DFT results

With BEEF-vdW, we obtain for β-CoAl a density of states within about 0.4 eV of the Fermi level of 0.523 states/eV per atom.